MoSi2 (I4/mmm), cleavage through a sheet of Re on Mo sites in the (001) plane, C11b structure, 2.44 Re per nm² or 1 per 4 primitive cells of the plane, neutral cell, cut between atomic planes 1.33 Å apart, with Si outermost on both sides by DFT (r2SCAN) => normal traction T_n at rigid opening δ = 0.25 Å 28.0 GPa, normal traction T_n at rigid opening δ = 0.45 Å 35.3 GPa, normal traction T_n at rigid opening δ = 0.57 Å 36.1 GPa, normal traction T_n at rigid opening δ = 0.65 Å 35.8 GPa, normal traction T_n at rigid opening δ = 0.9 Å 31.8 GPa, normal traction T_n at rigid opening δ = 1.4 Å 17.4 GPa
TaN (P-6m2, No. 187), cleavage along a (10-10) plane doped with P at N sites, WC-type structure, 2.95 P per nm² or 1 per 4 primitive surface cells, neutral cell, cleaved between planes 1.70 Å apart, N-terminated on one side and Ta-terminated on the other by DFT (r2SCAN) (remark: r2SCAN probably overstates the clean faces' magnetism; the guest affects this cut only indirectly) => normal traction T_n at rigid opening δ = 0.25 Å 48.3 GPa, normal traction T_n at rigid opening δ = 0.45 Å 59.2 GPa, normal traction T_n at rigid opening δ = 0.51 Å 59.6 GPa, normal traction T_n at rigid opening δ = 0.65 Å 57.2 GPa, normal traction T_n at rigid opening δ = 0.9 Å 44.3 GPa, normal traction T_n at rigid opening δ = 1.4 Å 15.9 GPa
Ru (P63/mmc), cleavage through a sheet of Co on Ru sites in the (0001) plane, 3.95 Co per nm² or 1 per 4 primitive cells of the plane, neutral cell, cut between atomic planes 2.13 Å apart by DFT (r2SCAN) => normal traction T_n at rigid opening δ = 0.25 Å 31.1 GPa, normal traction T_n at rigid opening δ = 0.45 Å 37.1 GPa, normal traction T_n at rigid opening δ = 0.53 Å 37.5 GPa, normal traction T_n at rigid opening δ = 0.65 Å 36.9 GPa, normal traction T_n at rigid opening δ = 0.9 Å 32.4 GPa, normal traction T_n at rigid opening δ = 1.4 Å 20.2 GPa
CoSi2 (Fm-3m, No. 225), cleavage along a (111) plane doped with Ni at Co sites, C1 fluorite type, Ni density 2.05 nm⁻² (1/4 planar primitive cells), cell kept neutral, split between atomic planes 1.53 Å apart, Si as the outermost layer on each side by DFT (r2SCAN) => normal traction T_n at rigid opening δ = 0.25 Å 26.9 GPa, normal traction T_n at rigid opening δ = 0.45 Å 30.4 GPa, normal traction T_n at rigid opening δ = 0.65 Å 27.5 GPa, normal traction T_n at rigid opening δ = 0.9 Å 21.7 GPa, normal traction T_n at rigid opening δ = 1.4 Å 8.56 GPa, normal traction T_n at rigid opening δ = 2.2 Å 1.99 GPa
CaO (Fm-3m, No. 225), mode I cleavage on (211), calcium and oxygen in the top layer of each fracture surface, split between planes spaced 0.98 Å apart by DFT (r2SCAN) => normal traction T_n at rigid opening δ = 1.4 Å 25.0 GPa, normal traction T_n at rigid opening δ = 1.9 Å 17.9 GPa, normal traction T_n at rigid opening δ = 2.6 Å 10.0 GPa, normal traction T_n at rigid opening δ = 3.6 Å 2.86 GPa
Sb (R-3m, No. 166), mode I cleavage on (01-12), A7 crystal structure, cut where the interlayer distance is 2.92 Å by DFT (r2SCAN) => normal traction T_n at rigid opening δ = 1.05 Å 4.94 GPa, normal traction T_n at rigid opening δ = 1.4 Å 3.18 GPa, normal traction T_n at rigid opening δ = 1.9 Å 1.53 GPa, normal traction T_n at rigid opening δ = 2.6 Å 0.52 GPa, normal traction T_n at rigid opening δ = 3.6 Å 0.07 GPa
AlP (F-43m), cleavage on the (110) plane, cut between atomic planes 1.94 Å apart, with Al and P outermost on both sides by DFT (r2SCAN) => normal traction T_n at rigid opening δ = 0.15 Å 10.1 GPa, normal traction T_n at rigid opening δ = 0.3 Å 16.1 GPa, normal traction T_n at rigid opening δ = 0.45 Å 19.2 GPa, normal traction T_n at rigid opening δ = 0.6 Å 20.4 GPa, normal traction T_n at rigid opening δ = 0.64 Å 20.4 GPa, normal traction T_n at rigid opening δ = 0.8 Å 19.8 GPa